Simulation summary

| formula | symmetry | case | functional | remark | result |
|---|---|---|---|---|---|
| WC-type tantalum monocarbide | P-6m2 | shear strain of +1.12% between the [11-20] and [1-100] directions | HSE06 | - | lowest zone-centre optic mode frequency (negative when imaginary) 504.5 1/cm |
| tetragonal LaCoGa5 | P4/mmm | - | PBEsol | - | ΔE_f -0.5 eV per atom |
| tetragonal Rh2NiCu4 | I4/mmm | cell parameters taken from Rh2NiZn4 | HSE06 | - | calculated band gap 0.0 eV |
| ZrTiZn | I4mm | - | PBEsol+DMFT | - | maximum PM-phase persistent d-shell moment 0.206 Bohr magnetons; largest instantaneous d-electron local moment 1.691 Bohr magnetons; quasiparticle mass enhancement 1.122 |
| orthorhombic Ba2Ir2CoRhB4 | C222 | - | BEEF-vdW | - | ΔE_f -0.4 eV per atom |
| tetragonal HfPt8 | I4/mmm | - | HISS | - | calculated band gap 0.0 eV |
| hexagonal ruthenium monoboride (RuB) | P-6m2 | (10-10) biaxial strain, ε = -2% | HSE06 | - | lowest zone-centre optic mode frequency (negative when imaginary) 575.4 1/cm |
| tetragonal ScZr4 | I4/m | - | r2SCAN+SOC | - | ΔE_f 0.0 eV per atom |
| trigonal H2Sb2ZrO6 | P-3m1 | - | rVV10 | doubtful: it relaxed to a cell whose proportions differ from the given one's by over 8% | electron effective mass 0.64 m_e |
| tetragonal Zr3AgZn2 | P4/mmm | - | PET-MAD-S 1.6 (machine-learned potential) | - | ΔE_f -0.2 eV per atom |
| monoclinic Na2AcYSe4 | P2/m | - | SevenNet-0 (machine-learned potential) | - | Hill-averaged shear modulus G_H 17.47 GPa; modulus of elasticity (Hill average) 44.69 GPa; ν_VRH 0.279; polycrystalline longitudinal sound velocity 3.410 km s⁻¹; transverse acoustic velocity v_T in polycrystalline form 1.888 km s⁻¹; Debye temperature (elastic) 204.5 K |
| orthorhombic SrCuZn2Sn | Imm2 | cell parameters taken from SrAuZn2Sn | N12 | - | calculated band gap 0.0 eV |